La3YSn12 (P4/mmm) was studied in r2SCAN, where its principal EFG component Vzz at the Y site equals -1.48 ×10²¹ V/m² and its Y-site field-gradient asymmetry parameter equals 0.00.
Within r2SCAN+U, SrSnVF6 (No. 163) is found to have a V/N of 16 A^3/atom.
Within r2SCAN+U+rVV10, CsSrVBr6 (P312) is found to have a site-resolved magnetic moment (V) of 1.86 μ_B.
Within r2SCAN+U, YBiCr2O6 (No. 146) is found to have a CBM effective mass of 0.61 m_e.
MgWRh2 (No. 123) was studied in r2SCAN, where its incompressibility equals 180 GPa.
Rb2Sc2SnS6 (No. 12) was studied in r2SCAN+rVV10, where its average atomic basin volume of rubidium from Bader analysis equals 27.5 Å^3, its average atomic basin volume of scandium from Bader analysis equals 10.1 Å^3, its average atomic basin volume of tin from Bader analysis equals 14.4 Å^3 and its average atomic basin volume of sulfur from Bader analysis equals 30.9 Å^3.
Within r2SCAN, SrIrSn2Ge (No. 107) is found to have a per-atom electron population of the occupied Ir(5d) states of 8.2, an iridium 5d band centre (filled states only, Fermi level at zero) of -2.78 eV, a per-atom electron population of the occupied Sn(5s) states of 1.5, a tin 5s band centre (filled states only, Fermi level at zero) of -7.25 eV, a per-atom electron population of the occupied Sn(5p) states of 2.7 and a tin 5p band centre (filled states only, Fermi level at zero) of -3.16 eV.
Within r2SCAN, YSc2Pt9 (No. 123) is found to have a V/N of 16 A^3/atom.
C5H11NO2S (No. 15) was studied in r2SCAN+rVV10 shifted to the HSE06 gap, where its long-wavelength refractive index equals 1.65, its high-frequency dielectric constant equals 2.71, its refractive index n (λ = 589 nm) equals 1.66, its Δn (long-wavelength limit) equals 0.048, its Δn at 589 nm equals 0.050 and its constringence equals 52.
InSb4F13 (I-4) was studied in r2SCAN, where its CBM effective mass equals 1.40 m_e.
TaNiB (No. 11) was studied in r2SCAN, where its ε1 at 633 nm equals 10 and its absorptive part ε2 of the complex permittivity for 633 nm light equals 27.
Within r2SCAN+rVV10, C16H14Cl2N2O2 (No. 14) is found to have an average atomic basin volume of carbon from Bader analysis of 9.6 Å^3, an average atomic basin volume of hydrogen from Bader analysis of 5.8 Å^3, an average atomic basin volume of oxygen from Bader analysis of 17.0 Å^3, an average atomic basin volume of nitrogen from Bader analysis of 13.6 Å^3 and an average atomic basin volume of chlorine from Bader analysis of 29.1 Å^3.
Within r2SCAN+U, KW6O14(PO4)2 (No. 6) is found to have a per-atom electron population of the occupied O(2p) states of 4.9 and an oxygen 2p band centre (filled states only, Fermi level at zero) of -5.69 eV.
Within r2SCAN+U, Fe7O8 (No. 2) is found to have a slope of Eg versus pressure of -7.9 meV/GPa, a theoretical volumetric deformation potential of the energy gap of 1.22 eV, a theoretical change in the smallest direct energy gap per unit volumetric strain of 0.81 eV, a normalized volume derivative of the magnetic moment, (V/M)(dM/dV) of 0.09 and a bulk modulus (K) of 155 GPa.
aluminum antimonate (No. 65) was studied in r2SCAN, where its a-axis electron effective mass equals 0.28 m_e, its electron effective mass me* along the c direction equals 0.30 m_e and its electron effective mass along [010] equals 0.42 m_e.
Ba2Sn2As2P (No. 12) was studied in r2SCAN+rVV10, where its shortest Sn–P distance equals 2.57 Å, its shortest Sn–As distance equals 2.71 Å and its shortest Ba–P distance equals 3.24 Å.